crystal  symmetry  functional  remark  result
TaMn$_7$Ni$_8$As$_8$  #6  r²SCAN  -  heat of formation -0.40 eV per atom
Ni2Pt3  I4/mmm  r²SCAN  -  magnetic moment per atom 0.60 μ_B/atom
Sn$_3$Si$_3$Bi  #147  r²SCAN  -  average volume per atom 29.2 Å³ per atom
Rh$_4$O$_3$  #141  r²SCAN  the magnetic order is undecided  maximum local moment m$_{max}$ 0.10 μB; volume magnetization μ$_{0M}$ 0.05 T; absolute value of the spin polarization at E$_F$ 10 %; energy of the lowest non-ferromagnetic order relative to the ferromagnetic state 0.0 meV per magnetic atom
WSi  #187  r²SCAN  -  B$_0$ 230 GPa
ErFe4P2  P4_2/mnm  r²SCAN  4f moments left out  maximum local moment m$_{max}$ 2.68 μB; volume magnetization μ$_{0M}$ 1.25 T; absolute value of the spin polarization at E$_F$ 66 %; energy of the lowest non-ferromagnetic order relative to the ferromagnetic state 42 meV per magnetic atom
tetratitanium heptoxide  #1  r2SCAN+U  -  maximum local moment m$_{max}$ 0.62 μB; volume magnetization μ$_{0M}$ 0.00 T; energy of the lowest non-ferromagnetic order relative to the ferromagnetic state -2 meV per magnetic atom
Sc2Ge2Te5  P21/m  r2SCAN+rVV10  -  heat of formation -0.81 eV per atom